{"formula": "methylated amorphous SiO2 with 2.8 × 10¹⁴ Si-CH3/cm² and 1.4 × 10¹⁴ OH/cm² (SiOCH model)", "case": "reaction O-H* + B2H6 → O-BH2* + BH3* + H2 (with further changes of bonds), 1.45 nm² cell, gas at 10 Pa", "xc": "transition-state theory on r2SCAN+rVV10", "remark": "not checked against measurements; one patch of a glass that a learned potential made; other bonds change too; the slab may have a lower form", "Arrhenius activation energy of desorption of the gaseous product (250 °C) [eV]": 0.19, "log10 of the prefactor of desorption of the gaseous product in s⁻¹ (250 °C)": 12.8, "log10 of the rate constant of desorption of the gaseous product in s⁻¹ (250 °C)": 10.9}
{"formula": "orthorhombic Sb2Se3", "sg": "#62", "case": "indium atom occupying an antimony lattice site, on the 4c site with 5 Se neighbours at a mean 2.84 Å", "xc": "r2SCAN+rVV10", "distance from the In atom to its nearest neighbour, Se (charge 0) [Å]": 2.60, "displacement of the In atom from the lattice site (charge 0) [Å]": 0.42}
{"formula": "amorphous Al2O3 with 7.2 OH per nm²", "case": "reaction Si(nPr)Cl3 → SiC3H7Cl2* + Cl* (Si(nPr)Cl3 = trichloro(propyl)silane), 1.11 nm² cell", "xc": "ωB97M-V//r2SCAN+rVV10", "remark": "r2SCAN+rVV10 missed its lab check on barriers; includes a surface proton's move; one patch of a glass that a learned potential made; the slab has a lower form", "activation barrier (from the adsorbed state) [eV]": 0.63}
{"formula": "single N-for-O substitution in an amorphous oxide with cation composition In:Ga:Zn = 3:1:2", "case": "at an O site originally bonded to In at 2.10 Å, In at 2.18 Å, In at 2.21 Å, In at 2.27 Å, Fermi level at the conduction band minimum, against ½N2 and ½O2", "xc": "DFT-HSE06", "remark": "a learned potential made the glass; not checked against measurements, and a related check on crystals missed; one site in one model; includes a lasting rearrangement of the glass", "formation energy (charge +1) [eV]": 5.36}
{"formula": "Pd", "sg": "#225", "case": "nitrogen interstitial, most stable site without zero-point energy, N next to 4 Pd", "xc": "DFT-r2SCAN", "remark": "run without spin, though r2SCAN would give the crystal moments", "vibrational energy ħω of N in the fixed host (lowest of three modes) [meV]": 78, "vibrational energy ħω of N in the fixed host (middle of three modes) [meV]": 78, "vibrational energy ħω of N in the fixed host (highest of three modes) [meV]": 78}
{"formula": "isolated neutral Mn–I atom pair", "case": "lowest electronic state found, spin-unrestricted", "xc": "scalar-relativistic r2SCAN", "expectation value of S² (2.2 Å apart)": 12.01}
{"formula": "reaction RuCp2* + O* → Ru(cyclo[CCHCHCHCH])(Cp)* + OH* on Ru(10-15)", "xc": "r2SCAN+rVV10//rev-vdW-DF2", "remark": "the same calculation in rev-vdW-DF2 missed its lab check; a lower minimum lies just before the saddle", "activation barrier from the separately adsorbed reactants [eV]": 1.11}
{"formula": "elementary step AlCl₃I* + * → AlCl₂I* + Cl* on θ-CuAl₂(001) with Al termination", "xc": "r2SCAN+rVV10//rev-vdW-DF2", "remark": "the same calculation in rev-vdW-DF2 missed its lab check", "activation barrier from the adsorbed reactant [eV]": 0.12}
{"formula": "loss of H⁺ from [Hf(OH)5(H2O)]⁻ to give [Hf(OH)6]²⁻ in aqueous solution", "xc": "DLPNO-CCSD(T)/CBS//B3LYP-D4 plus ωB97M-V/SMD solvation with no outer waters and a literature proton hydration energy", "remark": "the same calculation in ωB97M-V/SMD missed its lab check; the method's mean absolute error on like measurements is 4.4 log units", "pKa at 25 °C": 14.6}
{"formula": "amorphous Si3N4 with F and NH surface densities of 4.3 and 4.3 nm⁻², respectively", "case": "reaction N-H* + SiMe3(NMe2) → N-SiMe3* + HNMe2 (SiMe3(NMe2) = (dimethylamino)trimethylsilane), 1.16 nm² cell", "xc": "r2SCAN+rVV10", "remark": "one patch of a glass that a learned potential made; the slab has a lower form", "H-N distance at the transition state (a bond that the reaction forms) [Å]": 1.04, "Si-N distance at the transition state (a bond that the reaction forms) [Å]": 2.43, "N-H distance at the transition state (a bond that the reaction breaks) [Å]": 1.86, "Si-N distance at the transition state (a bond that the reaction breaks) [Å]": 1.91, "lower bound on the transition state's imaginary frequency [cm-1]": 89, "zero-point correction to the transition-state energy (relative to the separated reactants) [eV]": 0.12}
{"formula": "monoclinic HfO2", "sg": "#14", "case": "pair made of the hydrogen interstitial and a nitrogen atom occupying an oxygen lattice site, on the O site with 3 Hf neighbours at a mean 2.08 Å, net spin 1 μB at charge +3 and 0 μB at charge +2, in a metastable form at charge +3", "xc": "HISS", "remark": "it has rearranged away from the named sites; one charge is never the lowest (negative U); the pair isn't bound at some charges; such values missed their lab check", "vertical emission energy if radiative (electron capture at charge +3) [eV]": 4.00}
{"formula": "gaseous Sn(tBu)(NMe2)3", "case": "name: (tert-butyl)tris(dimethylamido)tin", "xc": "r2SCAN-D4//ωB97X-D3(BJ)", "remark": "not checked against measurements", "vertical ionization energy [eV]": 6.65, "adiabatic ionization energy [eV]": 6.63, "adiabatic electron affinity [eV]": 0.40, "anion vertical detachment energy [eV]": 1.20}
{"formula": "amorphous SiO2 between Mo(110) electrodes with 1.8 more O per nm²", "case": "O atom (bonded to 2 Si at 1.64 to 1.70 Å with an angle of 102°; 3.6 Å from the defect's centre; 3.2 Å into the amorphous SiO2 from the electrode's outer plane) at Cl on O's site (2.0 Å into the amorphous SiO2 from the electrode's outer plane) in a stack", "xc": "LAK ΔSCF on r2SCAN geometries", "remark": "atoms' shifts narrowly missed their lab check; one small model of the interface; the stack has a lower, rebuilt form; includes a wider rearrangement of the stack; atoms move off their sites; the shift's zero is unsure by a few tenths of an eV", "core-level O 1s binding-energy shift (relative to the mean line 3 to 5.5 Å from the metal in the amorphous SiO2 without the defect) [eV]": -1.55}
{"formula": "freestanding ZrO2 membrane with (100) faces and 6 cation layers, derived from the polar oIII polymorph (Pca2_1)", "case": "polar axis c, with 2 × (O replaced by 2 F) on each face per 26 Å² cell", "xc": "PBEsol on r2SCAN+rVV10 geometries", "remark": "not checked against measurements", "surface energy (mean of both faces, relative to the crystal and free HF and H2O at 0 K) [J/m²]": -1.03, "energy relative to the bulk monoclinic (P21/c) phase and free HF and H2O at 0 K [meV per cation]": -224.8, "energy of the crystal that it was cut from relative to the bulk monoclinic (P21/c) phase [meV per cation]": 52.3, "energy change from the bare film (per O replaced by 2 F, taking up HF and giving off H2O, negative if favorable) [eV]": -2.001, "magnitude of the difference between its faces' vacuum levels [eV]": 0.00}
{"formula": "gas-phase dissociation Fe(CO)4(SMe2) → Fe(CO)3(SMe2) + CO", "xc": "B2GP-PLYP-D3(BJ)//ωB97X-D3(BJ)", "remark": "not checked against measurements; the double hybrid and the other functionals disagree; a ground state's spin is unsure; spin-contaminated", "bond dissociation energy at 0 K [eV]": 3.46}
{"formula": "gas-phase dissociation c-C3F6O → C2F3O (SMILES F[C]1OC1(F)F) + CF3", "case": "parent molecule: hexafluoropropylene oxide", "xc": "ωB97M-V//ωB97X-D3(BJ)", "remark": "not checked against measurements", "bond dissociation energy at 0 K [eV]": 4.27}
{"formula": "the aqueous cleavage of the Ge-Sn bond of GeH3-SnH3 (a cluster model of GeSn) by water", "case": "3 further explicit waters, in pure water, direct path with no adduct", "xc": "ωB97M-V/SMD//B3LYP-D4", "remark": "this method missed its lab check", "electronic energy of the reactant complex relative to the separated reactants [kJ/mol]": -20.0, "electronic energy of the intermediate relative to the separated reactants (with the bond broken and a new group on the center) [kJ/mol]": 91.0, "electronic energy of the second transition state relative to the separated reactants (H transfer) [kJ/mol]": 119.4, "electronic energy of the product complex relative to the separated reactants [kJ/mol]": 12.8}
{"formula": "gas-phase protolysis Ti(N(CH3)2)4 + N2H4 → Ti(N(CH3)2)3(NH2NH) + HN(CH3)2", "xc": "ωB97M-V//ωB97X-D3(BJ)", "remark": "this method missed its lab check on transition metals' reaction enthalpies", "reaction enthalpy at 298 K [kJ/mol]": -12.6, "Gibbs energy of reaction at 100 °C and 1 bar [kJ/mol]": -17.4, "Gibbs energy of reaction at 200 °C and 1 bar [kJ/mol]": -19.3, "Gibbs energy of reaction at 300 °C and 1 bar [kJ/mol]": -21.3, "Gibbs energy of reaction at 400 °C and 1 bar [kJ/mol]": -23.4}
{"formula": "a-InGaZnO4 cooled at a rate of 3 × 10¹² K/s", "case": "O atom (bonded to 1 Ga and 2 Zn; to 1 In, 1 Ga and 2 Zn without the defect; 2.79 Å from the defect) at interstitial H (charge -1; as H on metal; nearest metals Ga at 1.6 Å, Zn at 2.0 Å, Ga at 2.7 Å, Ga at 2.8 Å and Zn at 3.0 Å)", "xc": "DFT-r2SCAN", "remark": "such values missed their lab check; a learned potential made the glass; usually not the lowest form at this charge", "quadrupole coupling C_Q of ¹⁷O [MHz]": 3.51, "field-gradient asymmetry η": 0.15}
{"formula": "amorphous oxide with a metal composition of In:Ga:Zn = 2:2:1", "case": "Ga atom (neighbours O at 1.82, 1.83, 1.88 and 1.92 Å; nearest metal Ga at 3.08 Å; 2.44 Å from the defect) at interstitial H (charge 0; as H on metal; nearest metals In at 2.3 Å, Ga at 2.3 Å, In at 2.4 Å, Ga at 2.4 Å and Ga at 2.9 Å)", "xc": "DFT-r2SCAN", "remark": "a learned potential made the glass; this form is never the stable one in HSE06", "net s spin on the atom (in its PAW sphere) [electrons]": -0.003, "net p spin on the atom (in its PAW sphere) [electrons]": -0.004, "net d spin on the atom (in its PAW sphere) [electrons]": -0.001}
{"formula": "the gas-phase dissociation RuO(OH)2 → Ru(OH)2 + O", "xc": "r2SCAN-D4//ωB97X-D3(BJ)", "remark": "not checked against measurements; a ground state's spin is unsure", "bond dissociation energy at 0 K [eV]": 5.15}
{"formula": "(0001) facet of hexagonal wurtzite ZnO hydroxylated to 5.6 bridging OH sites per nm²", "case": "band of the O-H stretch of OH bonded to three Zn (one mode per cell) at the reacting site after the step O-H* + SiMe3(NMe2) → O-SiMe3* + HNMe2, 1.1 nm² cell", "xc": "rev-vdW-DF2", "remark": "the slab has an unscreened polarization field; the product may have lower forms", "mean length of the stretching bonds [Å]": 0.972}
{"formula": "rutile TiO2 with 2 Ti replaced by V and 2 O by N in a supercell of 8 formula units", "case": "lowest arrangement found, stress-free, space group P1, the ideal rutile cell's axes a ≤ b", "xc": "PBEsol on r2SCAN+rVV10 geometries", "remark": "not checked against measurements", "mean Born effective charge of O along a [e]": -3.04, "mean Born effective charge of O along b [e]": -3.02, "mean Born effective charge of O along c [e]": -3.49, "mean Born effective charge of N along a [e]": -2.54, "mean Born effective charge of N along b [e]": -2.34, "mean Born effective charge of N along c [e]": -3.23}
{"formula": "Zr3Al", "sg": "#221", "case": "Al–vacancy pair on the Zr sublattice", "xc": "DFT-r2SCAN", "remark": "this method missed its lab check on diffusion in compounds", "migration barrier [eV]": 1.05, "activation energy of diffusion, formation plus migration (stoichiometric crystal at 300 °C) [eV]": 3.92}
{"formula": "layered hexagonal (held flat) GaN with B on 16.7% of the cation sites", "case": "clamped to the wurtzite phase's (0001) plane at 0% biaxial strain, one quasi-random Ga40B8N48 cell", "xc": "HSE06 on r2SCAN+rVV10 geometries", "remark": "not checked against measurements", "energy relative to the wurtzite film [meV per formula unit]": 400.7}
{"formula": "gas-phase dissociative ionization e⁻ + AlMe3(NMe3) → AlMe3 + NMe3⁺ + 2 e⁻", "xc": "r2SCAN-D4//ωB97X-D3(BJ)", "remark": "not checked against measurements", "thermochemical threshold energy at 0 K [eV]": 8.63}
{"formula": "pristine AlN (10-10) facet", "case": "F atom (in F4W; bonded to W, and to Al of the surface; one of 2 alike) of reacted WF6 (split into F4W (on Al and N) and 2 × F (on Al)), coverage 1.08 per nm²", "xc": "r2SCAN ΔSCF on r2SCAN+rVV10 geometries", "remark": "its lab check passed, but had no case like this; other products may be lower", "core-level F 1s binding energy (from the vacuum level of the adsorbate-free surface, calibrated to one measured line) [eV]": 690.64}
{"formula": "regular Si-Si bond with added H near the interface of Si4O5N2 on Si(001)", "case": "1.0 Å into the Si from interface 1", "xc": "DFT-HSE06", "remark": "one site in one model; the passivant doesn't stay bonded at the defect; not checked against measurements", "passivation reaction energy (negative if exothermic) exchanging atoms with H2 molecules (Fermi level at mid-gap of Si) [eV]": 0.30}
{"formula": "NiCuSb2", "sg": "#164", "case": "r2SCAN structure", "xc": "HSE06 + Boltzmann transport with a constant mean free path", "remark": "the same calculation in r2SCAN missed its lab check; the mean Hall coefficient's sign depends on the scattering that is assumed", "ordinary weak-field Hall coefficient at 295 K (negative if electron-like) (field along a) [×10⁻¹⁰ m³/C]": 1.20, "ordinary weak-field Hall coefficient at 295 K (negative if electron-like) (field along c) [×10⁻¹⁰ m³/C]": 1.53, "ordinary weak-field Hall coefficient at 295 K (negative if electron-like) (averaged over directions) [×10⁻¹⁰ m³/C]": 1.31}
{"formula": "3C-SiC", "case": "boron atom occupying a carbon lattice site, in its lowest form at each charge", "xc": "DFT-r2SCAN", "remark": "the spin is unsure; not checked against measurements", "relaxation volume (charge +1, Fermi level at the valence band top) [Å³]": 4.8, "relaxation volume (charge +1, Fermi level at the conduction band bottom) [Å³]": 4.3, "slope of the formation energy with tensile biaxial strain in the (001) plane (charge +1, Fermi level at the valence band top) [meV/%]": -91, "slope of the formation energy with tensile strain under uniaxial stress along [110] (charge +1, Fermi level at the valence band top, minimum over orientations) [meV/%]": -75, "slope of the formation energy with tensile strain under uniaxial stress along [110] (charge +1, Fermi level at the valence band top, maximum over orientations) [meV/%]": -22}
{"formula": "isolated neutral Tc–Os atom pair", "case": "lowest electronic state found, relative to the separate atoms", "xc": "scalar-relativistic PBE0", "remark": "not checked against measurements; lacks spin-orbit coupling, which matters here", "interaction energy (1.1 Å apart) [eV]": 136.1, "interaction energy (1.2 Å apart) [eV]": 79.92, "interaction energy (1.3 Å apart) [eV]": 45.57, "interaction energy (1.4 Å apart) [eV]": 24.64, "interaction energy (1.5 Å apart) [eV]": 12.06, "interaction energy (1.6 Å apart) [eV]": 4.685}
{"formula": "isolated neutral H–Al atom pair", "case": "lowest electronic state found", "xc": "scalar-relativistic r2SCAN", "highest occupied orbital energy (0.05 Å apart) [eV]": -4.92, "highest occupied orbital energy (0.07 Å apart) [eV]": -4.88, "highest occupied orbital energy (0.1 Å apart) [eV]": -4.79, "highest occupied orbital energy (0.125 Å apart) [eV]": -4.72, "highest occupied orbital energy (0.15 Å apart) [eV]": -4.68, "highest occupied orbital energy (0.2 Å apart) [eV]": -4.63}